Computed values

Compound  Space group  System  Theory  Remark  Result
HfTiN  Pmn21  -0.8% uniaxial strain along [010]  LDA  -  density of states N(E) averaged over approximately E_F ± 0.2 eV 0.476 states/eV per atom
TiWAl6  C2/m  +1.5% uniaxial strain along [010]  WC  -  density of states N(E) averaged over approximately E_F ± 0.2 eV 0.291 states/eV per atom
ordered Sn0.125Si0.375Ge0.5  Cm  -1.5% biaxial strain in the (100) plane  PBEsol  -  density of states N(E) averaged over approximately E_F ± 0.2 eV 0.080 states/eV per atom; elastic strain energy 5.946 meV/atom; average in-plane stress (σ_xx + σ_yy)/2 (tensile > 0) -2.729 GPa
ZrV3Si4  Pmm2  -  PBE  -  density of states N(E) averaged over approximately E_F ± 0.2 eV 0.754 states/eV per atom
Sr2HfNbO6  I4/m  -  PBE  -  density of states N(E) averaged over approximately E_F ± 0.2 eV 0.258 states/eV per atom
TaSnTe4  -  sheet, +2% biaxial strain in its plane  PBEsol  doubtful  density of states N(E) averaged over approximately E_F ± 0.2 eV 0.330 states/eV per atom
Nb2C  P-3m1  +1.5% shear strain between [11-20] and [0001]  PBE  -  density of states N(E) averaged over approximately E_F ± 0.2 eV 0.455 states/eV per atom; elastic strain energy 0.469 meV/atom; stress in shear 0.683 GPa
Ti2YScO6  P3m1  at 3 GPa  PBE  -  density of states N(E) averaged over approximately E_F ± 0.2 eV 0.408 states/eV per atom; spin polarization near the Fermi level 94.31 %; maximum atom-resolved spin moment 0.906 Bohr magnetons
VN  P63mc  on the lattice of AlN  PBEsol  -  density of states N(E) averaged over approximately E_F ± 0.2 eV 0.834 states/eV per atom; mean carrier speed at the Fermi energy 3.139 10⁵ m/s; c11 267.3 GPa; c12 197.5 GPa; c13 306.5 GPa; c33 199.1 GPa
HfPtSi2  Pmma  -  PBE  -  density of states N(E) averaged over approximately E_F ± 0.2 eV 0.513 states/eV per atom
rock-salt SnAs  Fm-3m  -  PBEsol  -  density of states N(E) averaged over approximately E_F ± 0.2 eV 0.319 states/eV per atom; mean carrier speed at the Fermi energy 14.83 10⁵ m/s; free-carrier plasma energy averaged over all directions 8.913 eV; direction-averaged resistivity scaling figure of merit (ρ_0λ) 9.252 10⁻¹⁶ Ω m²
Cu5Co4Ni  P4/mmm  -  PBEsol  doubtful  density of states N(E) averaged over approximately E_F ± 0.2 eV 0.971 states/eV per atom; spin polarization near the Fermi level -71.08 %
Sr2CoMoO6  Fm-3m  at 4.5 GPa  PBE  -  density of states N(E) averaged over approximately E_F ± 0.2 eV 0.374 states/eV per atom
LiCd2Al2  P4/nmm  -  PBE  doubtful  density of states N(E) averaged over approximately E_F ± 0.2 eV 0.355 states/eV per atom
TiPtAl2  Fm-3m  +0.5% uniaxial strain along [110]  PBE  -  density of states N(E) averaged over approximately E_F ± 0.2 eV 0.677 states/eV per atom; mean carrier speed at the Fermi energy 2.902 10⁵ m/s; spin polarization near the Fermi level 64.68 %; maximum atom-resolved spin moment 1.327 Bohr magnetons; elastic strain energy 0.186 meV/atom; σ (uniaxial, tension positive) 0.749 GPa
full-Heusler VMn2Si  -  -  LDA  -  density of states N(E) averaged over approximately E_F ± 0.2 eV 0.834 states/eV per atom; mean carrier speed at the Fermi energy 2.471 10⁵ m/s; maximum atom-resolved spin moment 0.001 Bohr magnetons